Simulation summary

Calculations on tricarbonyl(cycloheptatriene)molybdenum adsorbed on a full inhibitor layer of butanal (bound by butanal → C4H8O*; 0.9 per nm²) on amorphous Si3N4 with 4.3 NH2 and 4.3 NH per nm² (1.16 nm² cell, gas at 10 Pa) with transition-state theory on rev-vdW-DF2//r²SCAN+rVV10 (remark: not checked against measurements; one patch of a glass that a learned potential made; the slab has a lower form; with estimated vibrations) yield a log10(equilibrium coverage) of the molecularly adsorbed species at 250 °C, as a fraction of sites and with reactions neglected of -7.0.
Calculations on the reaction cyclo[CH2CH2CH2CH2CH]* → cyclo[CH2CH2CH2CHCH]* + H* on Si-terminated NiSi2(111) with rev-vdW-DF2 yield a TS C···H distance (bond cleavage) of 1.98 Å, an abs(ν_imag) at the TS, rigid slab of 420 cm-1, a Bader charge on the adsorbate in the transition state (net) of -0.67 e and a ZPE correction to Ea,fwd of -0.19 eV.
With r2SCAN meta-GGA, we obtain for Ni4P2Zr (P4_2/mnm, no. 136) (r2SCAN structure) a ⟨vF⟩ of 2.70 ×10⁵ m/s.
With ωB97M-V/SMD//B3LYP-D4 with no outer waters, we obtain for aqueous [IrCl3(H2O)3] (octahedral, singlet) a lowest Wiberg index of any iridium–chlorine bond of 0.47, a highest iridium–chlorine Wiberg bond order of 0.58, a lowest Ir–O(H2O) WBI of 0.29 and a maximum Ir–OH₂ Wiberg bond index of 0.38.
Calculations on gaseous HfCl(OMe) (name: chloro(methoxo)hafnium) with ωB97M-V without VV10//ωB97X-D3(BJ) (remark: the spin-orbit correction may lower a closed shell slightly too much) yield a magnitude of the dipole moment of 3.25 D.
With r2SCAN meta-GGA, we obtain for Co impurity at the Sigma 11 (332) symmetric tilt boundary about [1-10] in fcc Cu (substituting on the most compressed Cu site, one solute atom per 1.20 nm²) (remark: this method missed its lab check) a segregation energy ΔE_seg from a bulk Cu substitutional site (negative if bound) of 0.00 eV.
With r²SCAN+rVV10, we obtain for CO2 bound to hydroxylated monoclinic HfO2(-111), areal OH densities: terminal 2.3/nm², bridging 2.3/nm² (coverage 0.76 per nm², intact) (remark: at best metastable, as a reacted form is lower in r2SCAN+rVV10) a shortest C_ads–Hf_surf bond distance of 2.66 Å, a shortest O_ads–Hf_surf bond distance of 2.28 Å, a shortest C_ads–O_surf bond distance of 1.37 Å and a largest adsorption-induced change in C-O bond length of 0.104 Å.
Calculations on the aqueous-phase transformation of octahedral [ZnF(H2O)5]⁺ (S = 0) into trigonal bipyramidal [ZnF(H2O)4]⁺ (S = 0) (balanced by liquid water) with LC-ωPBE-D3(BJ)/SMD//B3LYP-D4 with no outer waters (remark: not checked against measurements) yield a change in standard Gibbs free energy at 25 °C of -1.5 kJ mol⁻¹.
Calculations on a C dopant on a S site complexed with the H interstitial in 2H-S2W (P6_3/mmc, no. 194) (2H polytype, at the measured lattice, charge -1, C3v symmetry) with HSE06 hybrid DFT yield a bond length r(H–C) in the defect centre of 1.087 Å.
With rev-vdW-DF2, we obtain for CCCHO adsorbed on the Ru (10-15) facet a total net Bader charge summed over the adsorbate atoms of -1.08 e, a Δφ on adsorption at 1.35 nm² per adsorbate of 0.11 eV and a top harmonic vibrational frequency of the adsorbed species of 2952 cm-1.
With transition-state theory on HSE06-D3(BJ)//r²SCAN+rVV10, we obtain for the reaction O-[C4H12NSi]* + Ru(EtCp)2 → O-Ru(EtCp)* + [C4H12NSi]EtCp (Ru(EtCp)2 = bis(ethylcyclopentadienyl)ruthenium) at a full inhibitor layer of bis(dimethylamino)dimethylsilane (bound by SiMe2(NMe2)2 + H* → SiC4H12N* + C2H7N; 1.4 per nm²) on OH-covered Cu2O(100) (5.6 bridging OH per nm²), a model for native Cu oxide (1.43 nm² cell, gas at 10 Pa) (remark: not checked against measurements; from a constrained structure, not a true saddle; with estimated vibrations) a common logarithm of the forward reaction rate coefficient (per second, from the adsorbed state) at 250 °C of -33.5.
With rev-vdW-DF2//r²SCAN+rVV10, we obtain for the reaction GeCl4(g) → GeCl3* + Cl* (dissociative adsorption) at neighbouring atoms of two dimers in one row (bare Ge and bare Ge) on hydrogen-passivated (2×1) reconstruction of the silicon (001) surface, outside the reaction site (2.36 nm² cell) (remark: r2SCAN+rVV10 missed its lab check on barriers; a lower path may exist; its electronic state is in doubt) an energy barrier measured from the adsorbed state of 0.07 eV, a TS energy vs. separated reactants of -0.31 eV, a reverse barrier of 2.32 eV and an overall kinetic barrier (largest cumulative energy climb between any state and a later one) of 0.07 eV.